{"compound": "Pd3Ni2", "space_group": "C2/c", "system": "(001) surface, 8.6 Å film", "method": "r2SCAN", "surface energy γ [J m-2]": 1.55}
{"compound": "strontium aluminum niobate", "space_group": "I4/m", "system": "point defect V_O (q = 0) (site 1 of 2), pure-element reservoirs, 40-atom supercell", "method": "SevenNet-l3i5 (machine-learned potential)", "remark": "doubtful", "energy of formation [eV]": 5.47}
{"compound": "MgNa₂Se₄Zr", "space_group": "P2/m", "system": "point defect V_Zr (q = 0), 32-site supercell", "method": "PBEsol", "remark": "doubtful: the moment doesn't fit the electron count, so bands are partly filled on this k-mesh", "cell spin magnetic moment [Bohr magnetons]": 1.445, "largest on-site spin moment [Bohr magnetons]": 0.172}
{"compound": "antiferroelectric NaCN", "space_group": "Pmmn", "system": "O substituting for N, 1 in 16", "method": "PBEsol", "energy of substitution [eV]": -0.16}
{"compound": "I₃K₂Na", "space_group": "Immm", "method": "HSE06", "calculated minimum vertical band gap [eV]": 4.675}
{"compound": "Hf₄MoPd₃", "space_group": "P4/mmm", "system": "point defect Mo_Hf (q = 0) (8-fold site), 32-site supercell", "method": "MGGAC", "DOS near EF (about ±0.4 eV) [states/eV per atom]": 0.810}
{"compound": "AlInLa", "space_group": "P6̄m2", "system": "(112̄0) face, 9.5 Å thick layer", "method": "PET-OMat-S (machine-learned potential)", "surface energy γ [J m-2]": 0.87}
{"compound": "IrSn", "space_group": "P3̄m1", "system": "point defect Na_Sn, site fraction 1/18", "method": "PBEsol", "DOS near EF (about ±0.4 eV) [states/eV per atom]": 0.467}
{"compound": "Cd₂MgS₃", "space_group": "P3m1", "method": "PBEsol", "calculated maximum bandgap in the neighbourhood of the Fermi energy [eV]": 1.434, "calculated energy gap between occupied and unoccupied states [eV]": 1.434}
{"compound": "Rh4Co", "space_group": "R-3m", "system": "(11-20) surface, 7.9 Å film", "method": "r2SCAN", "DOS near EF (about ±0.2 eV) [states/eV per atom]": 1.297, "spin polarisation of the electronic states near the Fermi level [%]": -4.11, "largest on-site spin moment [Bohr magnetons]": 2.237}
{"compound": "cotunnite-type manganese difluoride", "space_group": "Pnma", "system": "(001) face, 10.3 Å thick layer", "method": "HSE06", "remark": "not the ground state", "ionization potential (IP) [eV]": 7.39}
{"compound": "Ti3GeN2", "space_group": "P63/mmc", "system": "neutral Ge vacancy, 48-atom cell", "method": "HSE03", "DOS near EF (about ±0.4 eV) [states/eV per atom]": 0.402}
{"compound": "PdZn₃", "space_group": "I4/mmm", "system": "(100) face, 9.4 Å thick layer", "method": "PBEsol", "remark": "doubtful", "DOS near EF (about ±0.2 eV) [states/eV per atom]": 0.249}
{"compound": "CrGa₃Ti₄", "space_group": "I4/mmm", "system": "(100) face, 8.5 Å thick layer", "method": "r2SCAN", "⟨dNN⟩ [Å]": 2.600, "film thickness t from the outermost nuclear positions [Å]": 6.894, "minimum atomic pair distance r_min [Å]": 2.436}
{"compound": "Cu₄InSb", "space_group": "F4̄3m", "system": "point defect Pb_Sb, site fraction 1/4", "method": "PET-MAD-S 1.6+D3(BJ) (machine-learned potential)", "energy of substitution [eV]": -0.01}
{"compound": "BaGa₂Ni", "space_group": "Cmcm", "method": "r2SCAN", "DOS near EF (about ±0.2 eV) [states/eV per atom]": 0.562}
{"compound": "Al₄CoIr₂La", "space_group": "R3̄m", "method": "LDA", "DOS near EF (about ±0.4 eV) [states/eV per atom]": 0.441}
{"compound": "BiSbSeTe₂", "space_group": "Cm", "system": "free-standing 2D crystal, 1L", "method": "HSE06+D3(BJ)", "CBM depth below vacuum [eV]": 4.31}
{"compound": "AuCu₂Zn", "space_group": "Pmm2", "system": "(110) face, 10.8 Å thick layer", "method": "r2SCAN", "DOS near EF (about ±0.2 eV) [states/eV per atom]": 0.330}
{"compound": "Ag₂AlBSe₄", "space_group": "I4̄", "method": "PBEsol", "a [Å]": 5.759, "cell length c [Å]": 10.27, "mass density [g/cc]": 5.553, "⟨dNN⟩ [Å]": 2.247, "minimum atomic pair distance r_min [Å]": 2.070}
{"compound": "AgCu₅Pt₄", "system": "slab cut parallel to the (101) plane, ~8 Å slab cut parallel to {501} of the tetragonal parent structure, with Ru occupying the outermost Cu sites", "method": "PBEsol", "DOS near EF (about ±0.2 eV) [states/eV per atom]": 0.939, "spin polarisation of the electronic states near the Fermi level [%]": -4.33, "largest on-site spin moment [Bohr magnetons]": 0.394}
{"compound": "CuMg₂O₆Te", "space_group": "P1", "system": "point defect V_Mg (q = 0) (6-fold site), 30-site supercell", "method": "PBEsol+U", "remark": "doubtful", "cell spin magnetic moment [Bohr magnetons]": 2.998}
{"compound": "Sb₆Se₄Te₅", "space_group": "C2/m", "method": "r2SCAN+D3(BJ)", "a [Å]": 20.55, "unit-cell parameter b [Å]": 4.170, "cell length c [Å]": 14.01, "mass density [g/cc]": 6.091, "⟨dNN⟩ [Å]": 2.882, "angle between the a and c axes of the conventional cell [degrees]": 130.1}
{"compound": "In3GaAsSb3", "space_group": "R3m", "system": "Si substituting for In (next to 3 As and 1 Sb), 1 in 12", "method": "r2SCAN", "calculated energy gap between occupied and unoccupied states [eV]": 0.000}
{"compound": "Ag₃PtSr₁₂", "space_group": "R3̄", "method": "r2SCAN", "V/N [Å3/atom]": 46.4}
{"compound": "RhV₈", "space_group": "I4/mmm", "system": "point defect Rh_V (q = 0) (next to 8 V), 27-atom supercell, Rh-rich conditions", "method": "vdW-DF3-opt2", "remark": "doubtful: it includes the strain energy of another functional's geometry", "energy of formation [eV]": -1.45}
{"compound": "RhPt2Cu8", "space_group": "C2/m", "method": "PBEsol", "Debye temperature from elastic constants [K]": 323.6}
{"compound": "Pt₂S₄Te₂V", "space_group": "C2/m", "method": "MS0", "remark": "doubtful", "DOS near EF (about ±0.2 eV) [states/eV per atom]": 0.212, "spin polarisation of the electronic states near the Fermi level [%]": 57.58}
{"compound": "MoS₈WZr₂", "space_group": "Pmm2", "system": "point defect Fᵢ (q = 0), pure-element reservoirs, 24-atom supercell", "method": "OFR2", "remark": "doubtful: it includes the strain energy of another functional's geometry", "energy of formation [eV]": -1.36}
{"compound": "GaIn₄P₅", "space_group": "I4̄m2", "method": "SevenNet-0 (machine-learned potential)", "V/N [Å3/atom]": 25.2}
{"compound": "As₂BiSb", "space_group": "Pm", "method": "OFR2", "DOS near EF (about ±0.4 eV) [states/eV per atom]": 0.147}
{"compound": "Br₂CsLi", "space_group": "Immm", "method": "PBEsol+D3", "V/N [Å3/atom]": 32.9}